Crystal; Space group; Case; Method; Remark; γ_surf [J/m²]
GeSiO₄; P4̄2₁m; (100) face, 4.4 Å thin film; MACE-MPA-0 (machine-learned potential); -; 0.33
Sc₂Pt₃Si₂; Pbam; (010) face, 8.7 Å thin film; vdW-DF-cx; doubtful: it includes the strain energy of another functional's geometry; 2.17
Ga2Al2P3Cl3; C2; (100) surface, 5.1 Å film; DFT (PBEsol); -; 0.54
MgCd₂Te₃; Imm2; (010) face, 6.9 Å thin film; DFT (PBEsol); -; 0.30